With MACE-MPA-0 (machine-learned potential), we obtain for the neutral cobalt vacancy (V(Co)) in Au₃Co (Pm3̄m) (32-atom host supercell, Co-rich regime) an E_f of -0.47 eV.
With LAK, we obtain for the neutral niobium vacancy (V(Nb)) (site 1 of 2) in TiNb₂HfSi₄ (R3m) (32-atom supercell, referenced to the pure elements) (remark: doubtful: it includes the strain energy of another functional's geometry) an E_f of 2.23 eV.